Computed values

HSEsol run on TiTa6Nb2 (P-3m1), (0001) surface, 17.0 Å film finished: electron work function = 3.9 eV